Computed values

In3SnO6 (#148)
functional: G₀W₀@r2SCAN
quasiparticle band narrowing at the Fermi energy (G₀W₀ on top of r²SCAN): -5 %
G0W0 occupied bandwidth (r2SCAN starting point): 3.30 eV
G0W0 quasiparticle weight at the Fermi level (r2SCAN starting point): 0.67

GeBrCl2 (#15)
functional: G₀W₀@r2SCAN
quasiparticle band narrowing at the Fermi energy (G₀W₀ on top of r²SCAN): -20 %
G0W0 occupied bandwidth (r2SCAN starting point): 6.06 eV
G0W0 quasiparticle weight at the Fermi level (r2SCAN starting point): 0.60

KSrSi2O6 (#225)
functional: G₀W₀@r2SCAN
quasiparticle band narrowing at the Fermi energy (G₀W₀ on top of r²SCAN): 12 %
G0W0 occupied bandwidth (r2SCAN starting point): 11.86 eV
G0W0 quasiparticle weight at the Fermi level (r2SCAN starting point): 0.49

Sb2O3F3 (#155)
functional: G₀W₀@r2SCAN
quasiparticle band narrowing at the Fermi energy (G₀W₀ on top of r²SCAN): -3 %
G0W0 occupied bandwidth (r2SCAN starting point): 1.54 eV
G0W0 quasiparticle weight at the Fermi level (r2SCAN starting point): 0.55

MgInN2 (#122)
functional: G₀W₀@r2SCAN
quasiparticle band narrowing at the Fermi energy (G₀W₀ on top of r²SCAN): 9 %
G0W0 occupied bandwidth (r2SCAN starting point): 5.28 eV
G0W0 quasiparticle weight at the Fermi level (r2SCAN starting point): 0.53

Ba2BiCdO6 (#148)
functional: G₀W₀@r2SCAN
quasiparticle band narrowing at the Fermi energy (G₀W₀ on top of r²SCAN): -1 %
G0W0 occupied bandwidth (r2SCAN starting point): 5.17 eV
G0W0 quasiparticle weight at the Fermi level (r2SCAN starting point): 0.53